DFT results

gaseous BMe2(PH3)⁻, singlet, anion of: dimethyl(phosphine)boron
functional: ωB97X-D3(BJ)
zero-point energy: 2.741 eV

gaseous SiF(OH), name: fluoro(hydroxo)silicon
functional: ωB97X-D3(BJ)
zero-point energy: 0.446 eV

gaseous SeCl(NCO), name: chloro(isocyanato)selenium
functional: ωB97X-D3(BJ)
zero-point energy: 0.396 eV
lowest harmonic wavenumber: 23 cm-1
highest harmonic wavenumber: 2344 cm-1

gaseous RhF2, name: rhodium difluoride
functional: ωB97X-D3(BJ)
zero-point energy: 0.099 eV